Computed values

Compound; Case; Method; Remark; EB, positive when bound, relative to interstitial H 4.7 Å deep in amorphous Al₂O₃, EF = E_CBM of amorphous ZrO₂ [eV]
an O vacancy with added H near the interface of amorphous ZrO2 on amorphous Al2O3; 0.1 Å into the amorphous Al2O3 from interface 1; hybrid DFT (HSE06); "one site in one model; includes a wider rearrangement of the stack; not checked against measurements"; -0.20